DFT results

When a neutral tellurium-site vacancy (VTe) (site 1 of 2) in monoclinic Mg₃Cd₃S₄Te₂ (Pm) (48-atom simulation cell) is calculated with DD-PBE0, the calculated widest band gap in the vicinity of the Fermi level is 2.348 eV and the calculated ε(lowest unoccupied) − ε(highest occupied) is 2.348 eV.